crystal & symmetry & functional & near-Fermi-level density of states (DOS, window half-width ≈ 0.2 eV) [states/eV per atom] & VRH shear modulus G [GPa] & modulus of elasticity (Hill average) [GPa] & elastic constant C$_{11}$ [GPa] & elastic constant C$_{12}$ [GPa] & elastic constant C$_{13}$ [GPa] \\
\hline
Ti$_3$MoRu$_2$ & P4/mmm & hybrid DFT (HSE06) & 0.523 & 89.23 & 236.2 & 371.0 & 176.9 & 127.8 \\